Calculated properties

With r²SCAN, we obtain for Pt12Sn3Bi in P4/mmm an occupation n_5d per Pt atom of 9.1, a mean energy of the filled platinum 5d states measured from the Fermi level of -3.56 eV, an occupation n_5s per Sn atom of 1.4, a mean energy of the filled tin 5s states measured from the Fermi level of -8.55 eV, an occupation n_5p per Sn atom of 2.5 and a mean energy of the filled tin 5p states measured from the Fermi level of -5.65 eV.

With r²SCAN, we obtain for LiBa2Al(CN2)4 in P212121 an occupation n_5p per Ba atom of 6.0, a band center ε_5p − E_VBM of occupied Ba states of -11.21 eV, an occupation n_3p per Al atom of 0.9, a band center ε_3p − E_VBM of occupied Al states of -5.31 eV, an occupation n_2p per C atom of 1.9 and a band center ε_2p − E_VBM of occupied C states of -4.41 eV.

With r²SCAN, we obtain for TiGeSi in Fdd2 an occupation n_3p per Si atom of 2.7 and a mean energy of the filled silicon 3p states measured from the Fermi level of -3.85 eV.

Calculations on C₁₄H₁₇NO₅ in P2₁ with r2SCAN+rVV10 yield an occupation n_2p per C atom of 2.8, a band center ε_2p − E_VBM of occupied C states of -4.54 eV, an occupation n_1s per H atom of 0.7, a band center ε_1s − E_VBM of occupied H states of -5.03 eV, an occupation n_2p per O atom of 4.4 and a band center ε_2p − E_VBM of occupied O states of -3.65 eV.

With r²SCAN, we obtain for Ni2Pt2SnSi in P4mm an occupation n_5p per Sn atom of 2.9, a mean energy of the filled tin 5p states measured from the Fermi level of -4.74 eV, an occupation n_3p per Si atom of 2.9 and a mean energy of the filled silicon 3p states measured from the Fermi level of -5.47 eV.

With r²SCAN, we obtain for CoPdSn₄ in P4/mmm an occupation n_3d per Co atom of 8.1, a mean energy of the filled cobalt 3d states measured from the Fermi level of -1.57 eV, an occupation n_4d per Pd atom of 9.3, a mean energy of the filled palladium 4d states measured from the Fermi level of -3.98 eV, an occupation n_5s per Sn atom of 1.4 and a mean energy of the filled tin 5s states measured from the Fermi level of -7.71 eV.

With r2SCAN+rVV10, we obtain for C₂H₈AsNO₃ in P2₁ an occupation n_4p per As atom of 1.8, a band center ε_4p − E_VBM of occupied As states of -3.52 eV, an occupation n_2p per O atom of 4.9, a band center ε_2p − E_VBM of occupied O states of -3.19 eV, an occupation n_2p per N atom of 4.0 and a band center ε_2p − E_VBM of occupied N states of -7.26 eV.

Calculations on BaBi₂CuS₄ in Cmcm with r2SCAN+rVV10 yield an occupation n_5p per Ba atom of 6.0, a mean energy of the filled barium 5p states measured from the Fermi level of -14.17 eV, an occupation n_6s per Bi atom of 2.0, a mean energy of the filled bismuth 6s states measured from the Fermi level of -11.49 eV, an occupation n_6p per Bi atom of 2.3 and an occupation n_3d per Cu atom of 9.8.

With r²SCAN, we obtain for ordered ZnGa₄.₅Al₀.₅ in P4/mmm an occupation n_3p per Al atom of 2.0 and a mean energy of the filled aluminum 3p states measured from the Fermi level of -4.24 eV.

Calculations on Eu₂ScMoO₆ in P2₁/c with r2SCAN+U yield an occupation n_5d per Eu atom of 1.0, a mean energy of the filled europium 5d states measured from the Fermi level of -4.63 eV, an occupation n_4f per Eu atom of 6.5, a mean energy of the filled europium 4f states measured from the Fermi level of -0.69 eV, an occupation n_3d per Sc atom of 1.2 and a mean energy of the filled scandium 3d states measured from the Fermi level of -4.74 eV.

With r2SCAN+rVV10, we obtain for Tl₂AuAsS₄ in P2₁/m an occupation n_6s per Tl atom of 1.9, a band center ε_6s − E_VBM of occupied Tl states of -3.94 eV, an occupation n_6p per Tl atom of 0.9, an occupation n_5d per Au atom of 9.5, a band center ε_5d − E_VBM of occupied Au states of -3.20 eV and an occupation n_4s per As atom of 1.4.

With r²SCAN, we obtain for GdZnAl in P6₃/mmc an occupation n_5d per Gd atom of 2.5, a mean energy of the filled gadolinium 5d states measured from the Fermi level of -2.08 eV, an occupation n_4f per Gd atom of 7.0, a mean energy of the filled gadolinium 4f states measured from the Fermi level of -5.28 eV, an occupation n_3d per Zn atom of 9.9 and a mean energy of the filled zinc 3d states measured from the Fermi level of -7.34 eV.

Calculations on C₁₂H₁₄Cl₂N₂Zn in C2/c with r2SCAN+rVV10 yield an occupation n_2p per C atom of 2.9, a band center ε_2p − E_VBM of occupied C states of -4.42 eV, an occupation n_3p per Cl atom of 5.7 and a band center ε_3p − E_VBM of occupied Cl states of -1.92 eV.

With r²SCAN, we obtain for Y₂CrZnC in P4/mmm an occupation n_2p per C atom of 3.4 and a mean energy of the filled carbon 2p states measured from the Fermi level of -3.15 eV.

Calculations on Rb₆O₂BrCl in Cmmm with r2SCAN+rVV10 yield an occupation n_4p per Rb atom of 6.0, a band center ε_4p − E_VBM of occupied Rb states of -11.73 eV, an occupation n_2p per O atom of 5.4, a band center ε_2p − E_VBM of occupied O states of -0.56 eV, an occupation n_4p per Br atom of 5.7 and a band center ε_4p − E_VBM of occupied Br states of -4.33 eV.

Calculations on Ni₅PdSbTe₂ in I4mm with r²SCAN yield an occupation n_5p per Sb atom of 3.6, a mean energy of the filled antimony 5p states measured from the Fermi level of -5.28 eV, an occupation n_5s per Te atom of 1.8, a mean energy of the filled tellurium 5s states measured from the Fermi level of -12.49 eV, an occupation n_5p per Te atom of 4.3 and a mean energy of the filled tellurium 5p states measured from the Fermi level of -4.45 eV.

Calculations on La6PtBr10 in P-1 with r2SCAN+rVV10 yield an occupation n_5d per La atom of 1.8, a band center ε_5d − E_VBM of occupied La states of -3.23 eV, an occupation n_4f per La atom of 0.2, a band center ε_4f − E_VBM of occupied La states of -3.16 eV, an occupation n_5d per Pt atom of 8.5 and a band center ε_5d − E_VBM of occupied Pt states of -3.82 eV.

With r²SCAN, we obtain for SrMgAu₄Zn₂ in R-3m an occupation n_5d per Au atom of 9.8, a mean energy of the filled gold 5d states measured from the Fermi level of -4.81 eV, an occupation n_3d per Zn atom of 10 and a mean energy of the filled zinc 3d states measured from the Fermi level of -7.59 eV.

With r²SCAN, we obtain for Nb₄V₃Mo₄ in C2/m an occupation n_4d per Nb atom of 4.3, a mean energy of the filled niobium 4d states measured from the Fermi level of -2.01 eV, an occupation n_3d per V atom of 3.8, a mean energy of the filled vanadium 3d states measured from the Fermi level of -1.39 eV, an occupation n_4d per Mo atom of 5.3 and a mean energy of the filled molybdenum 4d states measured from the Fermi level of -2.14 eV.

With r²SCAN, we obtain for CaMgPtSn in Amm2 an occupation n_5d per Pt atom of 9.3, a mean energy of the filled platinum 5d states measured from the Fermi level of -3.48 eV, an occupation n_5s per Sn atom of 1.6, a mean energy of the filled tin 5s states measured from the Fermi level of -7.61 eV, an occupation n_5p per Sn atom of 3.5 and a mean energy of the filled tin 5p states measured from the Fermi level of -2.89 eV.

Calculations on Fe₆CoGe in R-3m with r²SCAN yield an occupation n_4p per Ge atom of 3.4 and a mean energy of the filled germanium 4p states measured from the Fermi level of -4.65 eV.

Calculations on Mg₃FePt₁₂ in P4/mmm with r²SCAN yield an occupation n_3d per Fe atom of 6.4, a mean energy of the filled iron 3d states measured from the Fermi level of -4.12 eV, an occupation n_5d per Pt atom of 9.0 and a mean energy of the filled platinum 5d states measured from the Fermi level of -3.42 eV.

Calculations on CsRbCu₂Se₂ in P2₁/m with r2SCAN+rVV10 yield an occupation n_4p per Se atom of 5.1 and a band center ε_4p − E_VBM of occupied Se states of -2.46 eV.

With r²SCAN, we obtain for RhIrIn₂ in Fm-3m an occupation n_5p per In atom of 2.0 and a mean energy of the filled indium 5p states measured from the Fermi level of -4.60 eV.

Calculations on Ba₃InCl₃F₆ in P6₃/m with r²SCAN yield an occupation n_3p per Cl atom of 5.8, a band center ε_3p − E_VBM of occupied Cl states of -0.58 eV, an occupation n_2p per F atom of 5.7 and a band center ε_2p − E_VBM of occupied F states of -2.88 eV.

Calculations on CuC₅NH₃I₄ in P-1 with r2SCAN+rVV10 yield an occupation n_1s per H atom of 0.6, a band center ε_1s − E_VBM of occupied H states of -7.17 eV, an occupation n_5p per I atom of 5.0 and a band center ε_5p − E_VBM of occupied I states of -2.74 eV.

Calculations on CaZn₄Si₃ in P4/mmm with r²SCAN yield an occupation n_3d per Zn atom of 10, a mean energy of the filled zinc 3d states measured from the Fermi level of -8.07 eV, an occupation n_3p per Si atom of 4.0 and a mean energy of the filled silicon 3p states measured from the Fermi level of -3.68 eV.

Calculations on half-Heusler titanium cobalt antimonide with r²SCAN yield an occupation n_5p per Sb atom of 3.8 and a band center ε_5p − E_VBM of occupied Sb states of -3.42 eV.

With r²SCAN, we obtain for La₂CuAg₃ in Fmmm an occupation n_4d per Ag atom of 9.8 and a mean energy of the filled silver 4d states measured from the Fermi level of -5.21 eV.

With r²SCAN, we obtain for Hf4MoPd3 in P4/mmm an occupation n_5d per Hf atom of 2.9, a mean energy of the filled hafnium 5d states measured from the Fermi level of -2.46 eV, an occupation n_4d per Mo atom of 5.5, a mean energy of the filled molybdenum 4d states measured from the Fermi level of -1.68 eV, an occupation n_4d per Pd atom of 9.2 and a mean energy of the filled palladium 4d states measured from the Fermi level of -3.99 eV.

With r2SCAN+U, we obtain for CsRb₂V₃F₁₂ in P-1 an occupation n_2p per F atom of 5.7 and a band center ε_2p − E_VBM of occupied F states of -4.75 eV.

Calculations on Sr2Pt4GaAs3 in P-4m2 with r²SCAN yield an occupation n_4s per As atom of 1.7, a mean energy of the filled arsenic 4s states measured from the Fermi level of -11.84 eV, an occupation n_4p per As atom of 3.7 and a mean energy of the filled arsenic 4p states measured from the Fermi level of -4.38 eV.